Calculated properties

[LDA] Ir2AgZn5 (I4/mmm), +1% axial strain along [100] at fixed cross-section: density of electronic states g(E) within roughly 0.2 eV on either side of the Fermi level = 0.408 states/eV per atom
[r2SCAN] tin(IV) bromide (C2/c), at 8 GPa: CBM effective mass = 0.44 mₑ
[PBEsol] MgCu2TiSe4 (I-4) (remark: doubtful): CBM effective mass = 1.17 mₑ
[vdW-DF-cx] LaAu3Al2 (P6/mmm): calculated bandgap energy = 0.00 eV
[PBEsol] beta-diniobium carbide: density of electronic states g(E) within roughly 0.2 eV on either side of the Fermi level = 0.436 states/eV per atom
[PBEsol] MgLa2FeO6 (C2/m), at 6 GPa: magnetic moment per atom = 0.20 Bohr magnetons per atom
[LDA+U] C14H14Cl2N2OZn (P-1) (remark: doubtful): CBM effective mass = 5.05 mₑ
[PBEsol] Y2TaP3O (Immm) (remark: without LO-TO splitting): highest-frequency Γ mode without LO–TO splitting = 578 1/cm
[PET-OMat-S (machine-learned potential)] CrMoP8 (C2): enthalpy of formation = -0.31 eV per atom
[r2SCAN] trinickel aluminide (I4/mmm): bulk elastic modulus = 202 GPa; vs lab value: Ni3Al (L1_2, Pm-3m): bulk modulus = 179.3 GPa
[LDA] Ba5SrLa2Sn8 (I4/mmm): density of electronic states g(E) within roughly 0.4 eV on either side of the Fermi level = 0.727 states/eV per atom
[r2SCAN] TaW3Si8 (C2/m), +2.4% shear, axes [001] and [010]: density of electronic states g(E) within roughly 0.4 eV on either side of the Fermi level = 0.197 states/eV per atom, energy relative to the unstrained structure = 4.799 meV/atom, stress in shear = 4.650 GPa